First-principles data

We ran PBEsol on an SnS-type monolayer of PbGeTe2 (Ge and Te above, Pb and Te below) (relaxed from a polar start) (remark: not checked against measurements) and found that its armchair lattice parameter aac is 4.531 Å, its in-plane lattice constant along zigzag is 4.368 Å, its thickness measured from the bottom atomic plane to the top atomic plane is 3.09 Å, its polar metal displacement (armchair direction) is 0.241 Å, its in-plane component of the 2D polarization is 221 pC/m and its electrostatic potential step ΔV (upper minus lower vacuum) is -0.587 V.